DFT results

We ran r2SCAN+rVV10 on an Al(110) [Fm-3m]/Li₃PO₄(100) [Pnma] stack (remark: this method failed a lab check: work of separation) and found that its work of separation W_sep is 0.470 J m-2. When P-3m1 PtS2(0001) on Fm-3m HfO2(111) is calculated with r2SCAN+rVV10, the work of separation W_sep is 0.657 J m-2, the minimum interfacial distance is 2.95 Å and the interface dipole is -0.600 eV. We ran r2SCAN+rVV10 on a BaZrO₃(110) [Pm-3m]/LaSb₅O₁₂(10-14) [R-3m] stack and found that its work of separation W_sep is 1.45 J m-2, its minimum interfacial distance is 1.89 Å and its interface dipole is -0.769 eV. When P63/mmc BN(0001) on R-3m Sb2Te3(0001) is calculated with r2SCAN+rVV10 with HSE06 band edges, the valence band offset Ev(BN) − Ev(Sb₂Te₃) is -1.91 eV and the conduction band offset Ec(BN) − Ec(Sb₂Te₃) is 3.39 eV. We ran r2SCAN+rVV10 on a TiN(100) [Fm-3m]/6H SiC(10-10) stack and found that its minimum interfacial distance is 1.76 Å and its interface dipole is -2.04 eV. We ran r2SCAN+rVV10 with HSE06 band edges on the ZnTe(110) [F-43m]/AlInAs₂(100) [P-4m2] [zincblende (110)] interface and found that its valence band offset Ev(ZnTe) − Ev(AlInAs₂) is -0.0311 eV and its conduction band offset Ec(ZnTe) − Ec(AlInAs₂) is 0.605 eV. We ran r2SCAN+rVV10 on a RuO₂(110) [P4₂/mnm]/TiO₂(110) [P4₂/mnm] stack and found that its minimum interfacial distance is 1.96 Å and its interface dipole is -0.788 eV. When the TiN(001)–MgO(001) interface is calculated with r2SCAN+rVV10 with HSE06 band edges, the Schottky barrier height for electrons is 2.78 eV. We ran r2SCAN+rVV10 on Fm-3m Ag(111) on P-3m1 Ba5Nb4O15(0001) (remark: this method failed a lab check: work of separation) and found that its work of separation W_sep is 0.552 J m-2. When In0.3125Ga0.6875N/In0.125Al0.875N on ZnO(10−10) is calculated with HSE06+SOC (remark: this method failed a lab check: barrier for holes), the valence band offset Ev(In₀.₃₁₂₅Ga₀.₆₈₇₅N) − Ev(In₀.₁₂₅Al₀.₈₇₅N) is 0.621 eV. When the BeAl₂O₄(100) [Pnma]/LaAlO₃(10-11) [R-3c] interface is calculated with r2SCAN+rVV10 with HSE06 band edges, the valence band offset Ev(BeAl₂O₄) − Ev(LaAlO₃) is 0.457 eV and the conduction band offset Ec(BeAl₂O₄) − Ec(LaAlO₃) is 3.62 eV. When InₓGa₁₋ₓAs (x = 0.1875)/AlAs₁₋ₓPₓ (x = 0.5), strained to GaAs (001) is calculated with HSE06+SOC, the conduction band offset Ec(AlAs₀.₅P₀.₅) − Ec(In₀.₁₈₇₅Ga₀.₈₁₂₅As) is 0.0593 eV, the valence band offset Ev(In₀.₁₈₇₅Ga₀.₈₁₂₅As) − Ev(AlAs₀.₅P₀.₅) is 0.829 eV, the calculated energy gap of In₀.₁₈₇₅Ga₀.₈₁₂₅As is 1.03 eV and the calculated energy gap of AlAs₀.₅P₀.₅ is 1.92 eV. When a TiO₂(100) [P4₂/mnm]/GeSe(100) [Pnma] stack is calculated with r2SCAN+rVV10, the work of separation W_sep is 0.305 J m-2, the minimum interfacial distance is 2.80 Å and the interface dipole is 0.785 eV. When the (110) surface of MgZr3N (space group Pm-3m) is calculated with r²SCAN, the surface energy is 2.05 J m-2. When the HfS₂(0001) [P-3m1]/AlP(110) [F-43m] interface is calculated with r2SCAN+rVV10 with HSE06 band edges, the valence band offset Ev(HfS₂) − Ev(AlP) is -0.502 eV and the conduction band offset Ec(HfS₂) − Ec(AlP) is -0.921 eV. When the (01-11) surface of CuBeAlSi2S7 (space group P31) is calculated with r²SCAN (remark: may be polar), the surface energy is 0.49 J m-2.